First-principles data

| formula | space group | system | theory | remark | Hf 4f binding-energy shift from the defect-free crystal in the initial-state approximation (average of 2 atoms 2.6 Å from the defect center) [eV] | hafnium 4f initial-state core-level shift (CLS) in binding energy with respect to the pristine crystal, for the one atom with the lower value among 2 inequivalent types 2.7 Å from the center of the defect [eV] | initial-state Hf 4f core-level binding energy shift relative to the pristine crystal for an atom 2.7 Å from the defect center (higher value of 2 inequivalent site types at that distance) [eV] | Hf 4f EB(defective) − EB(pristine) in the initial-state picture for an atom 2.8 Å from the defect centre [eV] | Hf 4f EB(defective) − EB(pristine) in the initial-state picture for an atom 2.9 Å from the defect centre [eV] | Hf 4f EB(defective) − EB(pristine) in the initial-state picture for an atom 4.9 Å from the defect centre [eV] |
|---|---|---|---|---|---|---|---|---|---|---|
| monoclinic HfO2 | P21/c | interstitial Rh, charge -1 | r2SCAN | such values missed their lab check, which had only other elements; the frozen core may make Hf's shifts 10 to 20% too large | -0.40 | -0.43 | -0.21 | -0.34 | -0.04 | -0.36 |